First-principles data

RPBE//rev-vdW-DF2 gives AlH(CH3)2Cl(ads) → AlH(CH3)2(ads) + Cl(ads) on Al/Cu-terminated θ-CuAl2(101) (remark: this method puts whole depositions too far uphill; a bond is so stretched that an adsorbate may be little more than its pieces) a reaction energy (each species adsorbed separately) of 0.02 eV. rev-vdW-DF2 gives Al-terminated D0₂₃-ZrAl3(110) with adsorbed Al(N(CH3)2)Br2 a zero-point energy change on adsorption of 0.02 eV, a net Bader charge on the adsorbate of -1.14 e, a work function change on adsorption (one adsorbate per 1.47 nm²) of 0.13 eV and a highest harmonic wavenumber of the adsorbate of 3006 cm-1. r2SCAN molecular dynamics gives one impact of a neutral 15 eV Ar atom on rearranged form of amorphous Si3N4 with F and NH (incident along the normal, aimed at a point 0.1 Å from the middle of the widest gap between the top atoms, on a line that passes 0.24 Å from H 1.7 Å below the top and 0.37 Å from N 2.5 Å below the top, slab at 0 K) (remark: the total energy wasn't well conserved; one trajectory, not a mean; a learned potential made the glass) a kinetic energy of the atoms that stay (at the run's end, after 314 fs) of 2.98 eV, a gain in potential energy (at the run's end, after 314 fs) of 3.27 eV and an energy carried off by the damping that stands for the surrounding solid (at the run's end, after 314 fs) of 7.76 eV. r2SCAN+rVV10 predicts that a C atom (in CH6AlN2; bonded to 3 H and Al) of the adsorbed product of the step N-AlMe2* + N2H4 → N-AlMe(NHNH2)* + CH4 (earlier: AlMe3 monomer binds at N-H and loses Me as CH4) on AlN(10-10) with 1 ML of NH2 on Al and 1 ML of H on N (1 ML = one per top-layer atom of that element) (coverage 1.08 per nm²) (remark: the product may have lower forms) has a shortest bond length C-H of 1.09 Å, a longest bond length C-H of 1.10 Å, a bond length C-Al of 1.99 Å and a height above the adsorbate-free surface's top heavy atom of 1.4 Å. rev-vdW-DF2 predicts that cyclo[CH(O)CH2CH2CHCHCH2CH2CH]* on Rh(100) has a net Bader charge on the adsorbate of -0.66 e, a work function change on adsorption (one adsorbate per 1.16 nm²) of -1.12 eV and a highest harmonic wavenumber of the adsorbate of 2984 cm-1. hybrid DFT (HSE06) predicts that La on Hf's site next to Ti on Hf's site in HfZrO4 in Pc (polar orthorhombic phase, Hf and Zr in alternate (001) planes, charge 0, spin 1/2, about C1 symmetry, nucleus: Ti with 7 O at 1.86 to 2.40 Å, part of the defect, 2.16 Å from the atom with the most spin) (remark: a lower, rearranged state exists) has a net spin on the atom (in its Voronoi cell) of -0.037 electrons, a net s spin on the atom (in its PAW sphere) of -0.002 electrons, a net p spin on the atom (in its PAW sphere) of -0.003 electrons and a net d spin on the atom (in its PAW sphere) of -0.035 electrons. HSE06 ΔSCF on r2SCAN+rVV10 geometries gives a surface Zn atom (bonded to 4 O; 2.6 Å below the adsorbate-free surface's top heavy atom) beside the adsorbed product of the step O-H* + O-AlCl2* → (O)2AlCl* + HCl (earlier: AlCl3 monomer binds at O-H and loses Cl as HCl) on am-InGaZnO4 with a surface OH concentration of 6.9 per nm² (coverage 0.86 per nm²) (remark: its lab check passed, but had no case like this; one small patch, and a learned potential made the glass; the surface is metastable, as it has a lower form; its calibration, in a metal, may not carry over; the product may have lower forms) a core-level Zn 2p3/2 binding energy (from the vacuum level of the adsorbate-free surface, calibrated to one measured line) of 1025.93 eV. r2SCAN ΔSCF on r2SCAN+rVV10 geometries predicts that a surface O atom (bonded to 2 Hf, and to Hf of the adsorbate; 1.5 Å below the adsorbate-free surface's top heavy atom) beside the adsorbed product of the step O-H* + O-Hf(C5H5)(NMe2)2* → (O)2Hf(C5H5)(NMe2)* + HNMe2 (earlier: HfCp(NMe2)3 binds at O-H and loses NMe2 as HNMe2) on amorphous HfO2 with 6.7 OH per nm² (coverage 0.84 per nm²) (remark: its lab check passed, but had no case like this; one small patch, and a learned potential made the glass; the product may have lower forms) has a core-level O 1s binding energy (from the vacuum level of the adsorbate-free surface, calibrated to one measured line) of 534.58 eV, a core-level O 1s binding-energy shift (relative to the substrate's own line) of 0.23 eV, an initial-state part of the O 1s shift (relative to the substrate's own line) of 0.20 eV and a final-state (screening) part of the O 1s shift (relative to the substrate's own line) of 0.03 eV. HSE06 on r2SCAN+rVV10 geometries predicts that Sr/Ta co-substituted Pca2₁ ZrO2 (Sr on 6.25% of cation sites, Ta on 12.5% of cation sites) (stress-free, one quasi-random Zr26Ta4Sr2O64 cell, uniform polarization reversal through the tetragonal structure) (remark: the tetragonal structure is distorted) has a computed band gap (at the transition state) of 5.2 eV. r2SCAN+rVV10 predicts that a shorted capacitor of polar (Pca21) Hf0.5Zr0.5O2 (111) between Pt(111) electrodes (6 cation planes thick, ordered alloy, fcc Pt strained to fit the film, abrupt single-domain model, polarization counted from cubic fluorite, with 1 O added for each outermost cation at its top interface, polarized away from the top interface, at the interface that the polarization points toward) (remark: not checked against measurements; an electrode reconstructed) has a distance from the film's outermost cations to the electrode's first plane of 2.77 Å, a buckling of the electrode's first plane of 0.33 Å, a Bader charge of the nearer half of the electrode of -1.51 e/nm², a mean Bader charge of the film's outermost O of -1.22 e and a greatest height of the film's O beyond its outermost cations of 0.85 Å. one-shot HSE06 on r2SCAN+rVV10 orbitals and geometries gives a free-standing ZrO2 slab (parent phase: tetragonal P42/nmc, orientation: (112), cation layers: 8) (indexed on a 3.6 × 3.6 × 5.2 Å cell, with 2 × (O replaced by 2 F) on each face per 37 Å² cell) (remark: not checked against measurements; it may have no barrier to the lower form; only metastable) a surface energy (mean of both faces, relative to the crystal and free HF and H2O at 0 K) of -0.7 J/m² and an energy relative to the bulk monoclinic (P21/c) phase and free HF and H2O at 0 K of -92.4 meV per cation. r2SCAN + one-dimensional multiphonon theory with HSE06 coupling predicts that Tc on Sn's site in rutile SnO2 in P42/mnm (net spin 2 μB at charge +1 and 3 μB at charge 0) (remark: other routes probably dominate; such values missed their lab check badly, and real capture can be far faster) has a direct multiphonon capture cross-section at 300 K (electron capture at charge +1) of 2.2e-18 cm². DFT (r2SCAN) predicts that a free-standing (110) nanofilm (thickness 0.83 nm) of Os1 Si1 in Pm-3m (4 atomic layers, 300 K, current along [1-10]) (remark: not checked against measurements) has a ballistic conductance per width of 6.65 G₀/nm, a ballistic conductance per cross-sectional area of 0.619 ×10¹⁵ S/m², a ratio to the bulk's ballistic conductance per area of 1.36 and a ratio to the bulk's conductivity (at the same constant relaxation time) of 0.801. r2SCAN+rVV10 predicts that 2D Sn2SeTe (SnS prototype), top Sn+Se, bottom Sn+Te (in a form that is relaxed from a start with the two planes slid opposite ways, and the metals close together between the chalcogens, on the polar form's lattice) (remark: not checked against measurements) has an energy relative to the polar form of 100.07 meV per 4-atom cell. DD-PBE0 on HSE06 geometries predicts that Os on Ti's site in rutile TiO2 in P42/mnm (charge -1, spin 1/2, about C2h symmetry, nucleus: Os with 6 O at 2.00 to 2.06 Å, part of the defect and with the most spin) has a net spin on the atom (in its Voronoi cell) of 0.748 electrons. LAK + defect scattering theory predicts that one added atom of aluminum in Ni1 Si2 in Fm-3m (having taken the site of one Si, which it pushed off) (remark: not checked against measurements; the real crystal may never be dilute in its defects; less reliable, as a host atom has left its site) has a residual resistivity in the dilute limit of 28.5 μΩ cm per at.%. ωB97X-D3(BJ) gives the reactant complex of the gas-phase protolysis Ru(Me-amd)2(CO)2 + N2H4 → Ru(Me-amd)(NH2NH)(CO)2 + HMe-amd (singlet; HMe-amd: N,N'-dimethylacetamidine, Me-amd: N,N'-dimethylacetamidinate) a H-N distance (bond that the reaction forms) of 1.79 Å and a H-N Mayer bond order (bond that the reaction forms) of 0.10. HSE06 on r2SCAN geometries gives an O atom (bonded to 4 Zn; 2.89 Å from the defect) at an O vacancy (charge 0; the missing O was bonded to 1 Ga and 2 Zn; nearest metals Ga at 1.5 Å, Zn at 1.5 Å, Zn at 1.8 Å, Ga at 3.1 Å and Zn at 3.2 Å) in amorphous Ga-Zn oxide (Ga:Zn = 1:5) (remark: such values missed their lab check; a learned potential made the glass) a quadrupole coupling C_Q of ¹⁷O of 3.33 MHz. HISS predicts that a regular Si-N bond near the nitridated SiO2/4H-SiC interface on either polar face of 4H-SiC (0.3 Å into the amorphous SiO2 from interface 1, the Si face, (0001), of 4H-SiC against nitrided SiO2, total charge 0, reaction: among the atoms of Si-N + HCl, a step that breaks Si-C and Cl-H and forms Si-Cl, Si-C and N-H) (remark: one path at one site in one model; not checked against measurements) has an energy of the final state relative to the neutral site alone and HCl in the gas of 0.44 eV. r2SCAN molecular dynamics gives one impact of a neutral 15 eV Ar atom on dimerized Si(100) (2×1) with a single F chemisorbed on every dimer atom (incident along the normal, aimed at a point 0.1 Å from the middle of the widest gap between the top atoms, on a line that passes 1.89 Å from Si 1.2 Å below the top and 0.15 Å from Si 2.5 Å below the top, slab at 0 K, depths below the host's highest atom, negative above it) (remark: one trajectory, not a mean) a depth of the projectile (at 1.3 fs) of -3.41 Å, a depth of the projectile (at 8.9 fs) of -2.76 Å, a depth of the projectile (at 16.6 fs) of -2.11 Å, a depth of the projectile (at 24.2 fs) of -1.46 Å, a depth of the projectile (at 31.9 fs) of -0.81 Å and a depth of the projectile (at 39.9 fs) of -0.16 Å. harmonic transition-state theory on RPBE//rev-vdW-DF2 gives AlCl3* dissociation to AlCl2* and Cl* on the Al/Ni-terminated NiAl(110) surface at a preadsorbed CO coverage of 8.5 nm⁻² (0.94 nm² cell) (remark: the barrier may be too high, as the path starts above the reactants' lowest state; the saddle has no imaginary mode on a rigid slab; may be too fast, as any rise to the separated fragments isn't counted; the reactant is unbound in this method, so this means little) a log10 of the forward rate constant in s⁻¹ (200 °C) of 4.9, a log10 of the forward rate constant in s⁻¹ (300 °C) of 6.1 and a log10 of the forward rate constant in s⁻¹ (400 °C) of 7.0. B3LYP-D4/C-PCM predicts that aqueous-phase oxidation of the Si-Si bond of SiF3-SiF3 (Si cluster model) by HO2⁻ (3 further explicit waters, etchant at 1 mol/L, multistep oxidation) (remark: this method missed its lab check) has a Gibbs energy rise at 25 °C (between the two points that set ωB97M-V's barrier) of 23.3 kJ/mol. DFT (r2SCAN) predicts that an O atom (bonded to 2 In, 1 Ga and 1 Zn; 3.59 Å from the defect) at an O vacancy (charge 0; the missing O was bonded to 2 In and 1 Ga; nearest metals Ga at 1.5 Å, In at 1.6 Å, In at 2.3 Å, In at 3.2 Å and In at 3.5 Å) in amorphous InGaZnO_x (In/Ga/Zn molar ratio 10/1/1) (remark: not checked against measurements; a learned potential made the glass; with the core hole its sign may differ) has an initial-state O 1s binding-energy shift (relative to its element's mean in the defect-free film) of 0.52 eV and an initial-state O 1s binding-energy shift (relative to the same atom without the defect) of -0.02 eV. r2SCAN with semicore states predicts that an O atom (bonded to 2 In and 1 Ga at 1.89 to 2.16 Å) in amorphous oxide of In and Ga in the atomic ratio 1:1 (defect-free, quenched sample 5) (remark: such values missed their lab check; a learned potential made the glass) has a quadrupole coupling C_Q of ¹⁷O of 5.80 MHz. r2SCAN + T-matrix and Boltzmann transport predicts that a Mn-on-Ga substitution in monoclinic Ga2O3 (octahedral Ga site, neutral, 4 unpaired electrons, 1e20 defects/cm³, averaged over directions) (remark: this method missed its lab check; leaves out scattering by the defect's spin or reorientation) has a lattice thermal conductivity at 300 K (with only the defect's mass change) of 18.6 W/(m K) and a lattice thermal conductivity at 300 K (with only the defect's force-constant change) of 17.3 W/(m K). DFT (PBEsol) gives (La, Na) co-doped Ruddlesden-Popper Sr4Ti3O10 (1 La and 1 Na on Sr sites per 2 formula units) (lowest arrangement found, stress-free, space group P1, the ideal Ruddlesden-Popper cell's axes a ≤ b) (remark: the same calculation in r2SCAN+rVV10 missed its lab check; the Ruddlesden-Popper cell can't hold tilts that may lower it; the cell is polar, so this may be a frozen ferroelectric's response) a soft-mode frequency along a of 96 cm-1, a soft-mode frequency along b of 112 cm-1, a soft-mode frequency along c of 339 cm-1, a soft-mode share of the ionic permittivity along a of 0.22, a soft-mode share of the ionic permittivity along b of 0.27 and a soft-mode share of the ionic permittivity along c of 0.41. RPBE on r2SCAN+rVV10 geometries predicts that Nb adatom on free-standing O-doped 1H-WSe2 monolayer (one upper-face Se replaced by O) (remark: the same calculation in r2SCAN+rVV10 missed its lab check; at its deepest site the atom has taken the place of one W, which it pushed off; a lower state that displaces an atom of the sheet isn't counted) has a binding energy (at its deepest site, against the free atom, positive if bound) of 2.46 eV and an energy relative to an adatom on the pristine sheet (at its deepest site) of -1.24 eV. r2SCAN-D4/SMD//B3LYP-D4 predicts that the process SiF3(NHBH2) + HF → BH2(NH2) + SiF4 in the aqueous phase (undissociated molecules at 1 mol/L in pure water, no explicit solvent) (remark: checked against only a few measurements; the continuum hydrates HF too weakly) has a Gibbs energy of reaction at 25 °C of -73.9 kJ/mol. r2SCAN ΔSCF on r2SCAN+rVV10 geometries predicts that a surface O atom (bonded to 2 H and 2 La; donating an H bond to F, donating an H bond to O; 0.2 Å above the adsorbate-free surface's top heavy atom) beside the adsorbed product of the step O-H* + WF6 → O-WF5* + HF on hydroxylated h-La2O3(0001) with 10.0 OH nm⁻² (coverage 0.83 per nm²) (remark: its lab check passed, but had no case like this; one of several forms of this termination; the surface is metastable, as it has a lower form; the substrate's O line converged slowly; the product may have lower forms) has an initial-state part of the O 1s shift (relative to the substrate's own line) of 2.13 eV. DD-PBE0 on HSE06 geometries predicts that Mg on Al's site next to Si on Al's site in theta-Al2O3 in C2/m (charge +1, spin 1/2, on the Al site with 4 O at a mean 1.77 Å and the Al site with 6 O at a mean 1.93 Å, about C1 symmetry, nucleus: O with 3 Al at 1.77 to 1.90 Å, 3.09 Å from the atom with the most spin) (remark: HSE06, which gave the structure, may spread the hole too far) has an isotropic ¹⁷O hyperfine coupling a of -2.98 MHz, an axial ¹⁷O hyperfine coupling b (A∥ = a + 2b) of -3.07 MHz, a quadrupole coupling eQVzz/h of ¹⁷O of 2.76 MHz and a net spin on the atom (in its Voronoi cell) of 0.015 electrons. DFT (r2SCAN) predicts that the H-O pair (interstitial H and O off-centre on a vacant Ni site) in NiSi in Pnma (MnP type structure, 96-site supercell, 4.38 Å apart, sharing no host neighbours, H beside 3 Ni and 2 Si, O beside 3 Si) has a displacement of O off the lattice site of 1.15 Å. PBEsol on rescaled r2SCAN geometries predicts that P at an interstitial site in Al1 Mo3 in Pm-3n (under 1 bar each of PH3 and H2, if no compound forms) (remark: not checked against measurements) has a log10 of the solubility in P atoms per host atom (100 °C) of -53.9, a log10 of the solubility in P atoms per host atom (400 °C) of -29.4 and a log10 of the solubility in P atoms per host atom (800 °C) of -17.9.